First-principles data

BaCdHfTe4 (#40), Ta substituting for Hf
functional: the study of a defect in HSE06 (with r2SCAN+rVV10's lattice and size correction)
HSE06 tantalum donor ionization energy: 1.11 eV
HSE06 defect acceptor level above the VBM: 2.27 eV
HSE06 trap depth of the deepest defect level, relative to the nearest band edge: 1.11 eV